DFT results

With DFT (r2SCAN), we obtain for a Zn atom (bonded to 4 O; 3.67 Å from the defect) at an O vacancy (charge +2; the missing O was bonded to 4 In; nearest metals In at 2.3 Å, In at 2.3 Å, In at 2.3 Å, In at 2.5 Å and In at 3.3 Å) in non-crystalline In-Zn oxide of metal composition In:Zn = 1:1 (remark: not checked against measurements; a learned potential made the glass; the structure isn't a minimum in HSE06; includes a lasting rearrangement of the glass; without the cell's charged background, about 0.2 eV higher per unit of positive charge; with the core hole its sign may differ) an initial-state Zn 1s core-level binding energy shift relative to the Zn average in the defect-free film of -0.27 eV and an initial-state Zn 1s core-level shift (CLS) from the same atom's binding energy in the pristine structure of -0.18 eV.

Calculations on a self-supporting film (orientation (100), thickness 2.19 nm) of cubic AlPt in P2_13, No. 198 (18-atomic-layer slab, Al/Pt termination on both sides, each cut 0.92 Å above the adjacent Al/Pt layer) with RPBE on rescaled r²SCAN geometries (remark: this method missed its lab check on elements' work functions) yield a work function of 4.39 eV.

With DFT (LDA), we obtain for polar o-ZrO2 co-doped with cation-site Ga (3.12%) and anion-site F (1.56%) (zero stress, single Zr31GaO63F SQS, lowest-energy unconstrained switching path found, 32 f.u. reversed) (remark: not checked against measurements) a switching barrier E_b of 30.7 meV per formula unit.

With RPBE//r²SCAN+rVV10, we obtain for the reaction InCH3(g) → InCH3* (adsorption of a growth species) on GaAs (001) (clean, c(4x4) beta reconstruction) (slab model with a 1.28 nm² lateral cell) (remark: not checked against measurements; a bond of the slab itself opens) an energy of the adsorbed system relative to the separated surface and adsorbate of -0.84 eV.

Calculations on a C atom (in CH3; bonded to 3 H, and to 2 Ru and Al of the surface) of reacted ZnMe2 (split into CH3Zn (on Ru) and CH3 (on Al and Ru)) on bare (110) face of RuAl (adsorption density 1.00 nm⁻²) with r²SCAN on r²SCAN+rVV10 geometries (remark: other products may be lower) yield a Bader charge on C in the ground state of -0.59 e, a q_Bader(C) with the core hole (hole charge included) of -1.27 e and a Bader electron gain ΔN of the adsorbate in response to core ionization (overestimates the transferred charge) of 0.66.

Calculations on the gas-phase dissociative ionization e⁻ + AlMeI2 → AlMeI⁺ + I + 2 e⁻ with B2GP-PLYP-D3(BJ)//ωB97X-D3(BJ) (remark: not checked against measurements) yield a thermodynamic threshold (T = 0 K) of 10.17 eV.

With HSE06+rVV10 on r²SCAN+rVV10 geometries, we obtain for one K atom on suspended single-layer 1T-ZrS2 with a closest-spaced pair of V_S, one per face (initial adsorption site, periodic layer of 46 atoms per supercell) (remark: the spin state depends on the k-mesh) an E_HOMO − E_vac (atom side) of -4.21 eV and a lowest unoccupied eigenvalue aligned to the electrostatic vacuum potential on the atom's side of -3.91 eV.

With LAK on r²SCAN geometries, we obtain for a Zn atom (neighbours O at 1.90, 1.92 and 1.94 Å; nearest metal Ga at 2.69 Å; 5.12 Å from the defect) at an O vacancy holding one H (charge 0; as H on metal; the missing O was bonded to 3 In and 1 Ga; nearest metals In at 2.2 Å, Ga at 2.5 Å, In at 2.7 Å, In at 2.9 Å and Zn at 3.4 Å) in amorphous In-Ga-Zn-O (In:Ga:Zn = 5:1:6) (remark: a learned potential made the glass; it may ionize in a larger cell; this form is never the stable one in HSE06) a local s spin magnetization inside the PAW sphere of 0.032 electrons, a p contribution to the atom's net spin in its projector augmented-wave (PAW) sphere of 0.051 electrons and a net spin of d character in the atom's projector augmented-wave sphere of 0.017 electrons.

With HSE06 on r²SCAN+rVV10 geometries, we obtain for P21/c-phase Hf0.5Zr0.5O2 with 6.25% of cation sites Y, 6.25% of cation sites Gd and 3.12% of O sites vacant to compensate charge (zero stress, one Hf14Zr14Y2Gd2O62 special quasirandom structure (SQS)) (remark: not checked against measurements; 4f levels left out) a highest occupied state relative to that of the ferroelectric Pca2_1 phase (anion alignment) of -0.02 eV and a conduction band minimum relative to that of the polar Pca21 phase (aligned at the anions) of -0.09 eV.

With detailed balance with unit sticking on RPBE//rev-vdW-DF2, we obtain for adsorbed I2 on Si-terminated NiSi2(111) (remark: the same calculation in rev-vdW-DF2 missed its lab check on binding energies) a log10(k_d/s⁻¹) for desorption at 200 °C of 11.2, a log10(k_d/s⁻¹) for desorption at 300 °C of 11.8 and a log10(k_d/s⁻¹) for desorption at 400 °C of 12.3.

With transition-state theory on r²SCAN-D4//PBE0-D3(BJ) with Lindemann falloff, we obtain for the gas-phase reaction SiH2Cl2 → SiHCl + HCl (remark: the same calculation in ωB97M-V missed its lab check on main-group rates; the saddle lies below the separated products) a common logarithm of the gas-phase rate coefficient in s⁻¹ at 300 °C, N2 pressure 100 Pa of -12.9.

Calculations on an O atom (bonded to 3 In and 1 Ga; 3.03 Å from the defect) at an O vacancy (charge 0; the missing O was bonded to 2 In and 1 Ga; nearest metals Ga at 1.6 Å, In at 1.7 Å, In at 2.2 Å, Zn at 3.8 Å and In at 3.9 Å) in amorphous In-Ga-Zn oxide (In:Ga:Zn = 2:1:1) with HSE06 on r²SCAN geometries (remark: such values missed their lab check; a learned potential made the glass) yield a ¹⁷O NMR quadrupolar coupling parameter C_Q of -3.55 MHz.